We ran HSE06 on a Ru-on-Zn substitution (Ru_Zn) in zinc monoselenide and found that its distance from the Ru atom to its nearest neighbour, Se (charge -1) is 2.50 Å and its displacement of the Ru atom from the lattice site (charge -1) is 0.00 Å.